- IrCp(CO)2 adsorbed on Ir(211) precovered with 7.7 O per nm², 1.82 nm² cell: rev-vdW-DF2 (remark: an adsorbed state may be short-lived) nearest-neighbour distance from adsorbate Ir to surface Ir 2.72 Å, shortest interfacial C–Ir bond, adsorbate C to surface Ir 1.99 Å, length of the longest Ir-C bond within the adsorbed species 2.17 Å, longest intra-adsorbate C-C bond length 1.49 Å, length of the longest C-O bond within the adsorbed species 1.18 Å
- the reaction AlH(Me-amd)* → AlH* + Me-amd* on Al/Ru-terminated RuAl(110), Me-amd: N,N'-dimethylacetamidinate: rev-vdW-DF2 (remark: this method missed its lab check; only an estimate, as no saddle converged) forward barrier E_a,fwd, referenced to the adsorbed reactant 1.01 eV
- clean C54 TiSi2(001) surface, surface Ti atom (bonded to 8 Si, and to Cl of the adsorbate; 0.1 Å above the adsorbate-free surface's top heavy atom; one of 2 alike) beside reacted SOCl2 (split into S (on Si and Ti), O (on Si and Ti) and 2 × Cl (on Ti)), adsorption density 0.64 nm⁻²: PBEsol ΔSCF on r2SCAN+rVV10 geometries (remark: its lab check passed, but had no case like this; the thin slab distorts; the surface is metastable, as it has a lower form; its calibration, in a metal, may not carry over; other products may be lower) Ti 2p3/2 core-level binding energy (CLBE, Fermi-level reference, aligned to one measured peak) 454.16 eV
- diamond cubic Si (space group Fd-3m), Bi on Si's site next to S on Si's site, charge 0, spin 1/2, about Cs symmetry, nucleus: Si with 4 Si at 2.34 to 2.36 Å, 5.82 Å from the atom with the most spin, mean of 2 alike: PBEsol on HSE06 geometries (remark: probably depends on the cell's size; the isotropic part lacks core polarization) ²⁹Si isotropic hf coupling (A_xx + A_yy + A_zz)/3 -19.9 MHz, anisotropic HF interaction constant b for ²⁹Si (defined by A∥ = a + 2b) -0.47 MHz
- the reaction SiHCl3* → SiCl3* + H* on Si-terminated TaSi2(10-12) precovered with 7.9 CH3 per nm², 1.53 nm² cell: harmonic transition-state theory on RPBE//rev-vdW-DF2 (remark: the layer has a lower arrangement that the search missed; the surface itself rearranges; the barrier may be too low, as DFT didn't follow the whole path; may be too fast, as any rise to the separated fragments isn't counted) common logarithm of the reaction probability per surface collision from the gas phase at 300 °C, layer blocking not included -18.3
- oxygen vacancy near the interface of (110)-oriented In0.5Ga0.5As with Al2O3, 0.3 Å into the amorphous Al2O3 from interface 1, the upper (110) face of In0.5Ga0.5As against Al2O3, total charge +1, reaction: H in the O vacancy → the vacancy + H on a nearby anion: r²SCAN (remark: one path at one site in one model; may include a change elsewhere in the stack; the climb out of an intermediate well exceeds this barrier; more than one step, with one saddle converged; the products have a lower arrangement; not checked against measurements) reverse barrier 0.05 eV
- HF/H3O⁺-mediated cleavage of the Ge–N bond in aqueous solution (oxidised germanium nitride surface modelled as a GeF3-NHGe(OH)3 cluster), associative reaction path, 1 M etchant as a preformed complex, 3 added explicit waters: ωB97M-V/SMD//B3LYP-D4 (remark: this method missed its lab check) electronic energy of the entrance-channel complex relative to the separated-reactant asymptote -47.2 kJ/mol, ΔE_elec of TS1 (Ge-O formation) vs. separated reactants -37.1 kJ/mol, electronic energy of INT1 (adduct) relative to the isolated reactants -76.2 kJ/mol, electronic energy change from the isolated reactants to transition state 2 (3 transfers of hydrogen) -58.6 kJ/mol, electronic energy of the second intermediate (adduct) relative to the isolated reactants -100.8 kJ/mol, electronic energy of the third transition state relative to the separated reactants (Ge-F forms and 2 H transfers) -87.9 kJ/mol
- Rh(CF3C(O)CC(CF3)O)(CO)2 adsorbed on Rh(100): RPBE//rev-vdW-DF2 (remark: the same calculation in rev-vdW-DF2 missed its lab check) energy of formation from Rh(s), CH4(g), H2O(g), HF(g) and H2(g) 14.83 eV